Computed values

[DD-RSH-CAM] t-zirconia, Be atom occupying a Zr lattice site (remark: this charge state isn't settled): distance from the Be atom to its nearest neighbour, O (charge +4) = 1.52 Å, displacement of the Be atom from the lattice site (charge +4) = 1.10 Å, distance from the Be atom to its nearest neighbour, O (charge +3) = 1.56 Å, displacement of the Be atom from the lattice site (charge +3) = 0.84 Å, distance from the Be atom to its nearest neighbour, O (charge -2) = 1.61 Å, displacement of the Be atom from the lattice site (charge -2) = 1.01 Å
[r²SCAN] c-indium oxide, Be atom occupying an In lattice site, on the 24d site with 6 O neighbours at a mean 2.19 Å: distance from the Be atom to its nearest neighbour, O (charge +3) = 1.59 Å, displacement of the Be atom from the lattice site (charge +3) = 0.85 Å, distance from the Be atom to its nearest neighbour, O (charge +2) = 1.66 Å, displacement of the Be atom from the lattice site (charge +2) = 0.66 Å, distance from the Be atom to its nearest neighbour, O (charge +1) = 1.65 Å, displacement of the Be atom from the lattice site (charge +1) = 0.55 Å
[HSE06] sapphire (alumina), Be atom occupying an Al lattice site (remark: this charge state isn't settled): distance from the Be atom to its nearest neighbour, O (charge +3) = 1.56 Å, displacement of the Be atom from the lattice site (charge +3) = 0.77 Å, distance from the Be atom to its nearest neighbour, O (charge +1) = 1.61 Å, displacement of the Be atom from the lattice site (charge +1) = 0.52 Å, distance from the Be atom to its nearest neighbour, O (charge 0) = 1.59 Å, displacement of the Be atom from the lattice site (charge 0) = 0.67 Å